First-principles data

## monoclinic IrPtCo2Ni4Si8 [#8]
rSCAN results
remark: doubtful: it includes the strain energy of another functional's geometry
E_mix (ref. IrCoNi2Si4 and PtCoNi2Si4, both Pm): -0.306 meV atom⁻¹